formula  space group  system  method  remark  result
CrPd$_{14}$Te  P4/mmm, tetragonal  neutral Te-on-Pd antisite defect (site 1 of 5), 32-atom cell  r²SCAN+rVV10  doubtful  net spin magnetization integrated over the cell 6.131 μ_B
BaZnSe2  P42/m  (101) surface, 8.5 Å film  PBEsol  -  VBM depth below vacuum 5.38 eV
Ir$_4$Ni$_5$  I4/mmm, tetragonal  -  r²SCAN  -  volume per atom 12.3 Å3/atom
Ti2AgCu3  P3m1  Pd substituting for Ag, 1 in 9  r²SCAN  -  substitutional energy -0.85 eV
ordered Mg$_{0.5}$Cd$_{0.25}$Zn$_{0.25}$Se  I$\bar{4}$2m, tetragonal  (100) slab, 5.9 Å film  WC  -  theoretical smallest direct gap 0.964 eV
Ca3BPO3  P63/mmc  -  CAM-B3LYP  -  theoretical largest energy gap near the Fermi level 5.998 eV; theoretical ε(lowest unoccupied) − ε(highest occupied) 5.998 eV
SrAgTeF  P4/nmm, tetragonal  Bi at the Te position, 1 in 8  WC  doubtful: it includes the strain energy of another functional's geometry  substitutional energy 1.63 eV
CuInO3  R3m  (11-20) surface, 6.8 Å film  PBEsol  -  E$_{vac}$ − E$_{CBM}$ 5.62 eV
MnIr$_2$Ni$_6$  P$\bar{1}$, triclinic  -  PBEsol  not the ground state  bulk modulus B 247 GPa
cubic pyrochlore Ca$_2$Nb$_2$O$_7$  -  Te at the Nb position, 1 in 8  r²SCAN+rVV10  -  net spin magnetization integrated over the cell 1 μ_B; largest local spin magnetic moment μ$_{spin}$ 0.158 μ_B
InGa$_3$Al$_2$N$_6$  C222, orthorhombic  neutral Ga self-interstitial, 24-atom cell, from the pure elements  r²SCAN+D3(BJ)-ATM  -  E$_f$ 8.22 eV
B8 AlP  -  -  OFR2  -  N(E) within ~0.4 eV of E$_F$ 0.182 states/eV per atom